Simulation summary

Compound	Symmetry	Method	Remark	Energy of mixing from SbNTe and SbNSe in the P21/c structure [meV/atom]
Sb2N2TeSe	P-1	rVV10	doubtful: the cell and its end members may not have kept one structure	1.625